Computed values

PBE+D3(BJ) predicts that monoclinic SnCdO$_2$ [Pm, #6] has a mean distance d$_{avg}$ of the 4 nearest atoms from the Cd site of 2.309 angstrom.

DFT-PBE predicts that monoclinic ordered Hg$_{0.25}$Cd$_{0.75}$S [Cm, #8] has a mean distance d$_{avg}$ of the 4 nearest atoms from the Cd site of 2.571 angstrom.

DFT-PBEsol gives thortveitite-type Cd2As2O7 [C2/m] a mean distance d$_{avg}$ of the 4 nearest atoms from the Cd site of 2.257 angstrom.

DFT-PBE gives Cd2SnSiN4 [Pc] a mean distance d$_{avg}$ of the 4 nearest atoms from the Cd site of 2.307 angstrom.

DFT-PBE gives MgCd5O6 [Cm] a mean distance d$_{avg}$ of the 4 nearest atoms from the Cd site of 2.228 angstrom.

rev-vdW-DF2 gives monoclinic SnCdGe$_2$O$_4$ [Cm, #8] a mean distance d$_{avg}$ of the 4 nearest atoms from the Cd site of 2.323 angstrom.

DFT-r2SCAN predicts that monoclinic ordered Mg$_{0.25}$Cd$_{0.75}$S [Pm, #6] has a mean distance d$_{avg}$ of the 4 nearest atoms from the Cd site of 2.545 angstrom.

DFT-PBE gives CdGeN2 [P21/c] a mean distance d$_{avg}$ of the 4 nearest atoms from the Cd site of 2.270 angstrom.

DFT-PBE predicts that CdZn3O4 [Pm] has a mean distance d$_{avg}$ of the 4 nearest atoms from the Cd site of 2.192 angstrom.